With r²SCAN, we obtain for Ag2AlBiO4 (P2/m) (remark: doubtful) a directional harmonic mean hole mass ⟨1/m_h*⟩⁻¹ of 0.838 m_e. With HSE06, we obtain for vanadium digermanide (I4/mmm) a volume per atom of 14 A^3/atom. Calculations on Ti6Nb3FeRu2 (Cmmm) (-4.5% uniaxial strain along [100], other dimensions held) with HISS yield a mean density of states in a window of roughly ±0.4 eV centred on E_F of 0.513 states/eV per atom. Calculations on TiMo3Si8 (Pm) with r²SCAN yield a volume per atom of 14 A^3/atom. Calculations on Sc4IrCoNi2 (R-3m) with MACE-MPA-0 (machine-learned potential) yield a min. optical phonon freq. at Γ (imag. as negative) of 96.37 1/cm. With LDA, we obtain for C12H12N2Se2 (P-1) (at 3 GPa) a calculated E_g (direct) of 1.751 eV. With r²SCAN, we obtain for Hf3Zr3PtSb2 (P-62m) (+1% isotropic strain within the (0001) plane) a lattice parameter along the a axis of 7.869 angstrom, a lattice parameter c of 3.664 angstrom, a ρ_calc of 10.55 g/cm³, a mean nearest-neighbour distance of 2.866 angstrom, a distance from hafnium to the closest atom in its first coordination shell of 2.684 angstrom and a longest Hf–X distance (X = first-shell neighbor) of 2.684 angstrom. With evGW0@PBEsol, we obtain for Ga7P4As3 (R3m) a calculated E_g (direct) of 1.862 eV. With LDA, we obtain for WMoRuNi (Pmm2) (ε = +1.6% along [010], all other strain components zero) a mean density of states in a window of roughly ±0.2 eV centred on E_F of 0.993 states/eV per atom and a mean Fermi speed of 3.417 10⁵ m/s. With r²SCAN, we obtain for Mg5NiIn (P4/mmm) (+1.5% biaxial strain in the (001) plane) (remark: doubtful) an energy relative to the unstrained structure of 1.902 meV/atom. Calculations on CaCu4In2Sn (R-3m) with BLYP (remark: doubtful: it includes the strain energy of another functional's geometry) yield a formation energy per atom of 0.0 eV atom⁻¹. With HSE06, we obtain for HfTi2Cr2N5 (R3m) ((10-10) biaxial strain, ε_∥ = -3.6%, ε_⊥ = 0) a mean density of states in a window of roughly ±0.2 eV centred on E_F of 0.187 states/eV per atom, a spin polarisation near the Fermi level of -34.94 % and a largest on-site spin moment of 2.394 μ_B.